Compound	Symmetry	System	Theory	Electron affinity [eV]
CoPS	P21/c	(010) surface, 13.4 Å film	HISS	4.24
InLiMgO<sub>3</sub>	Imm2	(010) surface, 4.3 Å film	r²SCAN	2.97